DFT results

Calculations on Pb2Si2GeC3 (Amm2) with GGA-PBEsol (remark: doubtful: the cell and its end members may not have kept one structure) yield a ΔE_mix vs. Amm2 PbSiGe2 and Amm2 PbSiC2 of 52.12 meV per atom.